a-In–Ga–Zn–O with cation ratio In:Ga:Zn = 2:1:1, In atom (bonded to 6 O; 2.74 Å from the defect) at interstitial H (charge +1; as a hydroxyl; nearest metals In at 2.5 Å, Ga at 2.7 Å, In at 2.7 Å, In at 2.8 Å and In at 3.1 Å)
functional: r2SCAN meta-GGA
remark: not checked against measurements; a learned potential made the glass; without the cell's charged background, about 0.2 eV higher per unit of positive charge; with the core hole its sign may differ
initial-state In 1s binding-energy shift (relative to its element's mean in the defect-free film): -0.17 eV
initial-state In 1s binding-energy shift (relative to the same atom without the defect): 0.08 eV

In₂O₃ with an amorphous structure, In atom (bonded to 6 O; to 5 O without the defect; 3.32 Å from the defect) at interstitial H (charge -1; as a hydroxyl; nearest metals In at 2.6 Å, In at 2.7 Å, In at 2.8 Å, In at 2.8 Å and In at 3.1 Å)
functional: r2SCAN meta-GGA
remark: not checked against measurements; a learned potential made the glass; it may ionize in a larger cell; metals trap two of the electrons, and in HSE06 such forms are almost never as stable as charge +1; includes a lasting rearrangement of the glass; without the cell's charged background, about 0.2 eV higher per unit of positive charge; with the core hole its sign may differ
initial-state In 1s binding-energy shift (relative to its element's mean in the defect-free film): 0.02 eV
initial-state In 1s binding-energy shift (relative to the same atom without the defect): 0.07 eV

low-density a-InGaZnO₄ (ρ = 5.24 g/cm³), In atom (with a share of the trapped electrons; neighbours O at 2.11, 2.15, 2.29 and 2.42 Å; nearest metal Zn at 2.61 Å; 2.18 Å from the defect) at an O vacancy holding one H (charge -1; as H on metal; the missing O was bonded to 1 In, 1 Ga and 1 Zn; nearest metals Zn at 1.5 Å, Ga at 1.9 Å, In at 2.2 Å, Zn at 2.7 Å and In at 3.1 Å)
functional: r2SCAN meta-GGA
remark: not checked against measurements; a learned potential made the glass; metals trap two of the electrons, and in HSE06 such forms are almost never as stable as charge +1; without the cell's charged background, about 0.2 eV higher per unit of positive charge; with the core hole its sign may differ
initial-state In 1s binding-energy shift (relative to its element's mean in the defect-free film): 0.19 eV
initial-state In 1s binding-energy shift (relative to the same atom without the defect): -0.40 eV

amorphous In-Ga-Zn oxide (In:Ga:Zn = 3:2:1), In atom (bonded to 5 O; 3.75 Å from the defect) at an O vacancy (charge 0; the missing O was bonded to 3 In and 1 Ga; nearest metals In at 1.4 Å, Ga at 2.1 Å, In at 2.3 Å, In at 2.6 Å and Zn at 3.3 Å)
functional: r2SCAN meta-GGA
remark: not checked against measurements; a learned potential made the glass; it may ionize in a larger cell; with the core hole its sign may differ
initial-state In 1s binding-energy shift (relative to its element's mean in the defect-free film): -0.01 eV
initial-state In 1s binding-energy shift (relative to the same atom without the defect): -0.29 eV

a-In–Ga–Zn–O with cation ratio In:Ga:Zn = 4:1:1, In atom (bonded to 4 O and 1 H; to 5 O without the defect; 2.06 Å from the defect) at an O vacancy holding two H (charge 0; as two H on metals; the missing O was bonded to 4 In; nearest metals In at 2.2 Å, In at 2.2 Å, In at 2.2 Å, In at 2.3 Å and In at 3.7 Å)
functional: r2SCAN meta-GGA
remark: not checked against measurements; a learned potential made the glass; includes a lasting rearrangement of the glass; with the core hole its sign may differ
initial-state In 1s binding-energy shift (relative to its element's mean in the defect-free film): 0.51 eV
initial-state In 1s binding-energy shift (relative to the same atom without the defect): 0.17 eV

a-In–Ga–Zn–O with cation ratio In:Ga:Zn = 2:1:2, In atom (with a share of the trapped electrons; neighbours O at 2.10, 2.14 and 2.14 Å; nearest metal Zn at 2.54 Å; 4.03 Å from the defect) at interstitial H (charge -1; as a hydroxyl; nearest metals Zn at 2.4 Å, In at 2.5 Å, Zn at 2.7 Å, Zn at 2.7 Å and In at 2.9 Å)
functional: r2SCAN meta-GGA
remark: not checked against measurements; a learned potential made the glass; metals trap two of the electrons, and in HSE06 such forms are almost never as stable as charge +1; includes a lasting rearrangement of the glass; without the cell's charged background, about 0.2 eV higher per unit of positive charge; with the core hole its sign may differ
initial-state In 1s binding-energy shift (relative to its element's mean in the defect-free film): -0.11 eV
initial-state In 1s binding-energy shift (relative to the same atom without the defect): -0.04 eV

amorphous oxide of In and Ga in the atomic ratio 3:1, In atom (bonded to 6 O; 2.76 Å from the defect) at interstitial H (charge -1; as a hydroxyl; nearest metals In at 2.6 Å, In at 2.8 Å, In at 2.8 Å, In at 2.9 Å and Ga at 3.0 Å)
functional: r2SCAN meta-GGA
remark: not checked against measurements; a learned potential made the glass; the structure isn't a minimum in HSE06; it may ionize in a larger cell; metals trap two of the electrons, and in HSE06 such forms are almost never as stable as charge +1; includes a lasting rearrangement of the glass; without the cell's charged background, about 0.2 eV higher per unit of positive charge; with the core hole its sign may differ
initial-state In 1s binding-energy shift (relative to its element's mean in the defect-free film): 0.22 eV
initial-state In 1s binding-energy shift (relative to the same atom without the defect): 0.05 eV

amorphous oxide of In and Ga in the atomic ratio 1:1, In atom (bonded to 4 O; 3.78 Å from the defect) at an O vacancy (charge 0; the missing O was bonded to 1 In and 2 Ga; nearest metals Ga at 1.6 Å, In at 2.2 Å, Ga at 3.1 Å, Ga at 3.7 Å and In at 3.8 Å)
functional: r2SCAN meta-GGA
remark: not checked against measurements; a learned potential made the glass; with the core hole its sign may differ
initial-state In 1s binding-energy shift (relative to its element's mean in the defect-free film): -0.28 eV
initial-state In 1s binding-energy shift (relative to the same atom without the defect): 0.05 eV

a-In–Ga–Zn–O with cation ratio In:Ga:Zn = 1:1:4, In atom (bonded to 5 O; 3.64 Å from the defect) at an O vacancy (charge +2; the missing O was bonded to 1 Ga and 3 Zn; nearest metals Zn at 1.8 Å, Zn at 2.3 Å, Zn at 2.3 Å, Ga at 2.3 Å and Ga at 3.2 Å)
functional: r2SCAN meta-GGA
remark: not checked against measurements; a learned potential made the glass; includes a lasting rearrangement of the glass; without the cell's charged background, about 0.2 eV higher per unit of positive charge; with the core hole its sign may differ
initial-state In 1s binding-energy shift (relative to its element's mean in the defect-free film): 0.06 eV
initial-state In 1s binding-energy shift (relative to the same atom without the defect): 0.41 eV

amorphous oxide of In and Zn in the atomic ratio 2:1, In atom (bonded to 5 O; 3.51 Å from the defect) at an O vacancy holding two H (charge +2; as one H on metal and a hydroxyl; the missing O was bonded to 4 In; nearest metals In at 2.1 Å, In at 2.2 Å, In at 2.7 Å, In at 3.1 Å and In at 3.5 Å)
functional: r2SCAN meta-GGA
remark: not checked against measurements; a learned potential made the glass; without the cell's charged background, about 0.2 eV higher per unit of positive charge; with the core hole its sign may differ
initial-state In 1s binding-energy shift (relative to its element's mean in the defect-free film): 0.35 eV
initial-state In 1s binding-energy shift (relative to the same atom without the defect): 0.23 eV

a-In–Ga–Zn–O with cation ratio In:Ga:Zn = 4:2:3, In atom (neighbours O at 2.15, 2.17, 2.27, 2.28 and 2.31 Å; H at 1.80 Å; nearest metal In at 3.04 Å; 1.8 Å from the defect) at interstitial H (charge -1; as H on metal; nearest metals In at 1.8 Å, Zn at 2.3 Å, In at 2.8 Å, Zn at 3.0 Å and Zn at 3.1 Å)
functional: r2SCAN meta-GGA
remark: not checked against measurements; a learned potential made the glass; usually not the lowest form at this charge; without the cell's charged background, about 0.2 eV higher per unit of positive charge; with the core hole its sign may differ
initial-state In 1s binding-energy shift (relative to its element's mean in the defect-free film): 0.04 eV
initial-state In 1s binding-energy shift (relative to the same atom without the defect): 0.06 eV

a-In–Ga–Zn–O with cation ratio In:Ga:Zn = 3:1:2, In atom (with a share of the trapped electrons; neighbours O at 2.09, 2.23 and 2.27 Å; nearest metal In at 2.90 Å; 3.72 Å from the defect) at interstitial H (charge -1; as a hydroxyl; nearest metals Zn at 2.3 Å, Ga at 2.4 Å, Zn at 2.7 Å, In at 2.8 Å and Ga at 2.8 Å)
functional: r2SCAN meta-GGA
remark: not checked against measurements; a learned potential made the glass; it may ionize in a larger cell; metals trap two of the electrons, and in HSE06 such forms are almost never as stable as charge +1; includes a lasting rearrangement of the glass; without the cell's charged background, about 0.2 eV higher per unit of positive charge; with the core hole its sign may differ
initial-state In 1s binding-energy shift (relative to its element's mean in the defect-free film): 0.29 eV
initial-state In 1s binding-energy shift (relative to the same atom without the defect): 0.05 eV